Zn5S4Se (space group I-4), Ga substituting for Zn (next to 4 S), 1 in 15; PET-OMat-S (machine-learned potential); substitution energy: 1.1 eV
AlGaO3 (space group R-3), Sn at the Ga position, 1-in-8 replacement; AM05 (remark: doubtful: it includes the strain energy of another functional's geometry); substitution energy: 3.4 eV
GaSc2N3 (space group Cmc2_1), Mg at the Sc position, 1-in-12 replacement; r2SCAN meta-GGA; substitution energy: 3.4 eV
Sn3ZnO4 (space group Pmm2), Cl substituting for O (next to 2 Zn), 1 in 16; DFT (PBEsol) (remark: doubtful: it includes the strain energy of another functional's geometry); substitution energy: 2.1 eV
AlCuGe2P4 (space group I-4), Zn at the Al position, 1-in-4 replacement; DFT (PBEsol) (remark: doubtful: it includes the strain energy of another functional's geometry); substitution energy: 0.8 eV
AuPd (space group R-3m), Cu at the Pd position, 1-in-16 replacement; DFT (PBE) (remark: doubtful); substitution energy: -0.1 eV
SiGe (space group Amm2), Co substituting for Si (next to 4 Ge), under -1.2% of biaxial strain in the (100) plane ({110} on the underlying cubic axes), 1 in 16; PET-OMat-S (machine-learned potential); substitution energy: 1.8 eV
willemite-II Si3N4, O at the N position, 1-in-16 replacement; PBE+D3 (remark: doubtful: it includes the strain energy of another functional's geometry); substitution energy: 0.8 eV
Zn11Ir2 (space group I-43m), Ni at the Ir position, 1-in-4 replacement; PET-OMat-S (machine-learned potential); substitution energy: 0.3 eV
Ba2CsPI2 (space group P-6m2), S at the I position, 1-in-8 replacement; PBE+D3 (remark: doubtful: it includes the strain energy of another functional's geometry); substitution energy: 1.0 eV
AgLi2Sb (space group Cmcm), Ge at the Sb position, 1-in-8 replacement; DFT (PBE); substitution energy: 1.1 eV
Ga7P6As (space group Cm), Ge at the Ga position (site 2 of 4), 1-in-14 replacement; SevenNet-0 (machine-learned potential); substitution energy: 0.8 eV